r²SCAN+U predicts that PdGe7V16O48 in P-1, No. 2 has a total magnetic moment per atom of 0.00 Bohr magnetons per atom.